DFT results

Task: estimate the r2SCAN result for the (12-1) surface of Sc7In8AlSe16 (C2/m).
Answer: surface energy 0.34 J m⁻²

Task: estimate the r2SCAN result for AuSn8W7O32 (P1).
Answer: shear modulus 41 GPa and Young's modulus E 102 GPa

Q: What does DD-RSH-CAM with spin-orbit coupling give for Ag2GeSeS2 (Cmc21)?
A: The calculated energy band gap is 1.82 eV.

Q: What does r²SCAN+rVV10 give for AlGa10CdHf4 (P4mm)?
A: The ΔH_f is -0.36 eV per atom.